Computed values

- CeMg2Si2-type BaPd2As2: r2SCAN+rVV10 heat of formation -0.9 eV atom⁻¹
- monoclinic TaNb2O6 in No. 14: hybrid DFT (HSE06) high-frequency dielectric constant ε_∞ 7.14, wavenumber of the lowest optical phonon at the Γ point 97 cm-1, ω_max(Γ) with LO–TO splitting 832 cm-1
- Hf2AuAl3 in R-3m, (11-20) surface: DFT (r2SCAN) WF 4.4 eV
- orthorhombic BaSrMgAs2 in No. 36: r2SCAN+rVV10 heat of formation -1.3 eV atom⁻¹
- B20 nickel monosilicide in No. 198: DFT-PBEsol crystallographic density D_x 6.46 g/cm^3, energy relative to competing phases 90 meV per atom, total DOS at the Fermi energy 0.32 per eV per atom [experiment: NiSi (orthorhombic, Pnma): density 5.97 g/cm³ (calculated from X-ray lattice constants)]
- triclinic KC3O5N4H in No. 2: BSE on r2SCAN X-ray linear dichroism (XLD) at the nitrogen K edge 9.53 Mb, BSE depth of the lowest-energy N K-edge XAS peak below the CBM 3.3 eV
- jacobsite (manganous ferrite), temperature: 300: Boltzmann equation in the hybrid HSE06 phonon ⟨Γ/ω⟩ at 300 K (HSE06, BTE) 2.50 %, fractional contribution of the wave-like channel to κ_ph at T = 300 K (BTE, HSE06 force constants) 4.00 %
- monoclinic Ba3V4O13 in No. 15: DFT-PBEsol K_0 45 GPa